## InZrS2 in R-3m
r2SCAN+rVV10 results
mean Bader charge (In): 0.35 e
mean Bader charge (Zr): 2.04 e
mean Bader charge (S): -1.19 e

## Li2Tl2GeTe4 in Fmm2
r2SCAN+rVV10 results
electron density of states mass: 0.60 m_e
effective density of conduction states at 300 K: 1.2e+19 per cm³
distance to the next conduction band: 0.58 eV
hole mass: 0.51 m_e
hole density of states mass: 0.74 m_e
effective density of valence states at 300 K: 1.6e+19 per cm³

## C10H12Cl2N2 in P21/c
r2SCAN+rVV10 results
mean Bader basin volume (C): 10.6 Å³
mean Bader basin volume (H): 4.6 Å³
mean Bader basin volume (N): 12.6 Å³
mean Bader basin volume (Cl): 33.9 Å³

## GaAl(PO4)2 in C2
DFT-r2SCAN results
quadrupole coupling size (Al): 1.95 MHz
highest NQR line (Al): 0.543 MHz
field gradient Vzz (P): 0.53 ×10²¹ V/m²
field gradient's asymmetry (P): 0.86

## ordered Rb0.5K0.5Te in P-62m
r2SCAN+rVV10 results
mean Bader basin volume (Rb): 30.6 Å³
mean Bader basin volume (K): 25.3 Å³
mean Bader basin volume (Te): 56.3 Å³

## RbAgInBr6 in C2
r2SCAN+rVV10 results
largest spin moment within a sphere: 0.31 μB

## Y2Ni4GaSi3 in P-4m2
DFT-r2SCAN results
states at the Fermi level per eV per atom of its element (Y 4d): 0.65
states at the Fermi level per eV per atom of its element (Ni 3d): 0.57
states at the Fermi level per eV per atom of its element (Ga 4s): 0.031
states at the Fermi level per eV per atom of its element (Ga 4p): 0.35
states at the Fermi level per eV per atom of its element (Si 3p): 0.36

## Ca3PdSn3Bi2 in P-62m
r2SCAN+rVV10 results
remark: elastically unstable
density: 6.73 g/cm³